Calculated properties

r²SCAN predicts that Hf2AlC [Cmcm] has a net magnetization of 0.0 μ_B/atom.
r²SCAN+U predicts that Ca4Ni3V(P2O7)4 [P1] has a formation energy of -2.6 eV/atom.
r²SCAN predicts that hexagonal dicobalt germanide [P6_3/mmc] has a net magnetization of 0.0 μ_B/atom.
HSE gives SrCu16Be7Ge7SiSe32 [P-42m] a formation energy of -0.5 eV/atom.